Computed values

Within PBEsol, HgZnSe2 (space group R3m) is found to have a lowest optical phonon frequency at Γ (imaginary shown as negative) of 29.23 cm⁻¹. Within MACE-MPA-0+D3(BJ) (machine-learned potential), 3R-GaSe (+1.5% equibiaxial strain in (0001)) is found to have a lowest optical phonon frequency at Γ (imaginary shown as negative) of 57.27 cm⁻¹.